optB88-vdW on rev-vdW-DF2 geometries predicts that an ordered monolayer of the thiol C18H38S (R-SH → RS* + ½ H2, R = octadecyl) on clean nickel (111) surface (5.5 molecules/nm², 2 per cell) (remark: not checked against measurements; noisy by about 0.05 eV) has a surface work function prior to functionalisation of 5.39 eV.